Calculated properties

initially clean a-InGaZnO4 with substitutional S_O at an areal density of 1.7 nm⁻², cell area 1.16 nm² by r2SCAN+rVV10 (remark: one patch of a glass that a learned potential made) => average Bader charge on added S atoms coordinated to 2 Ga -0.86 e, mean S-Ga bond distance for added S coordinated to 2 Ga 2.222 angstrom
HF-adsorbed a-HfO2 (15.1 HF/nm², initially bare surface), cell area 1.20 nm² by r2SCAN+rVV10 (remark: a rebuilt layer, which a real surface needn't reach; one patch of a glass that a learned potential made) => average Bader charge on added H atoms coordinated to 1 O 0.66 e, mean H-O bond distance for added H coordinated to 1 O 0.990 angstrom
4H-SiC(0001), with one H on each top Si atom, after adsorbing 24.4 O per nm², cell area 0.98 nm² by r2SCAN+rVV10 (remark: a rebuilt layer, which a real surface needn't reach; on the hexagonally stacked one of this polytype's two terraces) => Bader charge averaged over added oxygen atoms that each bind 2 Si and sit over 0.6 Å below one or more of those -1.68 e, mean bonded O–Si interatomic distance for introduced oxygen (coordinated by 2 Si, at least one exceeding its height by more than 0.6 Å) 1.629 angstrom
Br-covered Ir(111) at a coverage of 1.3 Br atoms/nm², starting from the clean surface, cell area 0.76 nm² by r2SCAN+rVV10 => Bader charge averaged over added bromine atoms that occupy fcc hollow sites and bind 3 Ir each -0.21 e, avg. Br-Ir bond length (fcc hollow, added Br bonded to 3 Ir) 2.595 angstrom